Computed values

| formula | space group | method | calculated smallest direct gap [eV] |
|---|---|---|---|
| GaBN2 | P3m1 | MS2 | 1.210 |